DFT results

Calculations on MnFe5Pd2 (No. 47) (under biaxial strain of -2% in the (001) plane) with r²SCAN yield a net spin moment of 2.39 Bohr magnetons per atom.
With GGA-PBEsol, we obtain for CsCd4Bi3 (No. 123) (remark: doubtful: it relaxed to a cell whose proportions differ from the given one's by over 8%) a near-Fermi-level density of states (DOS, window half-width ≈ 0.2 eV) of 0.226 states/eV per atom, an isotropic shear modulus μ (Hill approximation) of 5.30 GPa, a VRH Young's modulus of 14.96 GPa, a C11 of 37.65 GPa, a C12 of 24.16 GPa and a C13 of 25.57 GPa.
With PET-OMAD-S (machine-learned potential), we obtain for BaPd2 (No. 191) a frequency of the lowest Γ-point optical mode (negative values denote imaginary frequencies) of 71.55 cm-1.
With r²SCAN, we obtain for VCu3 (Pmmn) an enthalpy of formation of 0.15 eV per atom.
With HSE, we obtain for Zr2GeSb3 (P-4m2) a computed bandgap energy of 0.00 eV.
With GGA-PBEsol, we obtain for FeRuPt4Ni4 (No. 99) (under biaxial strain of +1.5% in the (110) plane) an average volume per atom of 12.9 Å^3/atom.
Calculations on Zn2GeSiN4 (No. 121) with GGA-PBEsol yield an orientationally averaged effective hole mass (harmonic average) of 1.222 m_0.
With r2SCANh, we obtain for Pb2CaB6O12 (No. 148) a computed direct band gap of 5.920 eV and a median optical transition energy E_med of 10.48 eV.
With DFT-LDA, we obtain for HgCd5S2Te4 (No. 156) an average volume per atom of 29.6 Å^3/atom.
With TPSS, we obtain for Ti2Pt6B (No. 225) a net spin moment of 0.30 Bohr magnetons per atom.
With rev-vdW-DF2, we obtain for Sb4S3Te3 (No. 8) an orientationally averaged effective hole mass (harmonic average) of 0.211 m_0.
With r²SCAN, we obtain for Cd4ZnSTe4 (Cm) an enthalpy of formation of -0.60 eV per atom.
Calculations on TaCu2 (No. 227) ((110)-plane biaxial strain: +1.6%, cell clamped out of plane) with r²SCAN (remark: doubtful) yield an E_strain of 8.359 meV atom⁻¹.
Calculations on TiNb5NiPt (No. 25) with MACE-MPA-0 (machine-learned potential) yield an average volume per atom of 16.8 Å^3/atom.
Calculations on C14H4S12 (P-1) with HSE06+D3(BJ) yield an electron band mass of 2.51 m_0.
With PBEsol+SOC, we obtain for Rh5Ni (No. 164) a net spin moment of 0.11 Bohr magnetons per atom.
With r²SCAN, we obtain for Ta7Ni6 (No. 166) an average volume per atom of 14.2 Å^3/atom.
With rev-vdW-DF2, we obtain for W4Se5Te3 (P3m1) (-1% biaxial strain in the (0001) plane) an average volume per atom of 22.1 Å^3/atom.
Calculations on Zr3O (P6322) (+1% biaxial strain in the (0001) plane, other dimensions held) with GGA-PBEsol yield a near-Fermi-level density of states (DOS, window half-width ≈ 0.2 eV) of 0.719 states/eV per atom, an E_strain of 3.448 meV atom⁻¹ and an avg. in-plane stress (+ = tension) of 3.155 GPa.
With HLE17, we obtain for H5NCl2 (No. 44) a computed bandgap energy of 6.76 eV.
With EAM (force field), we obtain for Co5Ni (Cmmm) (-0.8% uniaxial strain along [100]) an E_strain of 0.339 meV atom⁻¹ and a uniaxial tensile stress (negative in compression) of -0.647 GPa.
With GGA-PBEsol, we obtain for Nb5Cu2 (No. 139) a bulk elastic modulus of 178 GPa.
With HSE06+D3, we obtain for Ca2PbCl6 (No. 162) (under biaxial strain of -0.75% in the (0001) plane) a computed bandgap energy of 5.12 eV.
With r²SCAN, we obtain for Cu3CdO4 (No. 166) an enthalpy of formation of -0.70 eV per atom.